Computed values

Crystal; Space group; System; Theory; Remark; Result
LaAg2Si2; No. 139; substitutional aluminum on the silicon site, sublattice concentration 1/10; HSE06 hybrid DFT; -; density of states within about 0.4 eV of the Fermi level 0.236 states/eV per atom
Mo2Ru3Co2; No. 156; substitutional titanium on the molybdenum site (site 1 of 4), 25% Ti-doped; HSE06 hybrid DFT; -; "density of states within about 0.4 eV of the Fermi level 0.600 states/eV per atom; spin polarisation near the Fermi level -0.24 %; net spin moment of the cell 7.567 μB; largest spin moment on one atom 2.213 μB"
delta′-Ti2N; I41/amd; Y substituting for Ti, 1 in 20; r²SCAN+D3(BJ)-ATM; -; density of states within about 0.4 eV of the Fermi level 0.478 states/eV per atom
Ba3BiO; No. 166; -; HSE06 hybrid DFT; -; density of states within about 0.4 eV of the Fermi level 0.488 states/eV per atom
HfNbTi2O8; No. 25; -; DFT (PBEsol); -; density of states within about 0.4 eV of the Fermi level 0.336 states/eV per atom
Cu2Al3; No. 164; -; M06-SX; -; density of states within about 0.4 eV of the Fermi level 0.182 states/eV per atom
SnZrNb2S8; P3m1; Al substituting for Sn, 1 in 4; vdW-DF2; -; density of states within about 0.4 eV of the Fermi level 0.442 states/eV per atom
ordered Sn0.5Ge0.25Si0.25; No. 12; -; r2SCAN meta-GGA; -; density of states within about 0.4 eV of the Fermi level 0.133 states/eV per atom
B2 VRu; -; substitutional hafnium on the ruthenium site, 25% Hf-doped; DFT (PBEsol); -; density of states within about 0.4 eV of the Fermi level 0.813 states/eV per atom
C15 TaCo2; -; substitutional titanium on the cobalt site, sublattice concentration 1/16; r2SCAN meta-GGA; -; "density of states within about 0.4 eV of the Fermi level 1.026 states/eV per atom; spin polarisation near the Fermi level 0.28 %; net spin moment of the cell 23.27 μB; largest spin moment on one atom 1.516 μB"
Zn3GaO4; No. 121; substitutional lead on the gallium site, sublattice concentration 1/4; HSE06 hybrid DFT; -; density of states within about 0.4 eV of the Fermi level 0.074 states/eV per atom
Ti6Ga2As; No. 189; -; r2SCAN meta-GGA; -; density of states within about 0.4 eV of the Fermi level 0.793 states/eV per atom
TiWPt2Si4; P4/mmm; V substituting for Ti, 1 in 4; r2SCAN meta-GGA; -; "density of states within about 0.4 eV of the Fermi level 0.447 states/eV per atom; spin polarisation near the Fermi level 3.15 %; net spin moment of the cell 2.085 μB; largest spin moment on one atom 1.557 μB"
Y3Pd2; No. 148; neutral hydrogen interstitial defect, calculated in a cell of 30 atoms; DFT (PBEsol); -; density of states within about 0.4 eV of the Fermi level 0.948 states/eV per atom
V4Cr3Ru; No. 47; neutral vanadium vacancy (next to 4 Cr and 4 Ru), calculated in a cell of 32 atoms; HSE06 hybrid DFT; -; density of states within about 0.4 eV of the Fermi level 0.601 states/eV per atom
ordered SnS0.75Se0.25Te; No. 156; substitutional bismuth on the tin site (site 1 of 4), sublattice concentration 1/12; HSE06+D3(BJ); -; density of states within about 0.4 eV of the Fermi level 0.193 states/eV per atom
LaZnAl; No. 44; neutral antisite zinc on the lanthanum sublattice (site 1 of 2), calculated in a cell of 24 atoms; HSE06 hybrid DFT; doubtful: the average over energy may be far from the value at the Fermi level itself, and can even change the other way; density of states within about 0.4 eV of the Fermi level 0.379 states/eV per atom
LuY2Fe9; No. 166; -; r2SCAN meta-GGA; -; "density of states within about 0.4 eV of the Fermi level 0.841 states/eV per atom; spin polarisation near the Fermi level -64.37 %; largest spin moment on one atom 2.607 μB"
MgTi2O4; R3m; Se substituting for O (site 4 of 4), 1 in 16; r²SCAN+D3(BJ); -; density of states within about 0.4 eV of the Fermi level 0.441 states/eV per atom
Ti2PBi; P63/mmc; neutral Bi-on-P antisite, 32-atom cell; DFT (PBEsol); -; density of states within about 0.4 eV of the Fermi level 0.532 states/eV per atom
MgTiCu4In2; No. 123; neutral antisite indium on the copper sublattice, calculated in a cell of 32 atoms; HSE06 hybrid DFT; -; density of states within about 0.4 eV of the Fermi level 0.262 states/eV per atom
V2Rh9Al; P4/mmm; neutral V vacancy, 48-atom cell; DFT (PBEsol); -; density of states within about 0.4 eV of the Fermi level 0.906 states/eV per atom
Ca3Mg3In8; C2/m; -; r2SCAN meta-GGA; -; density of states within about 0.4 eV of the Fermi level 0.325 states/eV per atom
MgScS2; No. 166; -; DFT (PBEsol); -; density of states within about 0.4 eV of the Fermi level 0.419 states/eV per atom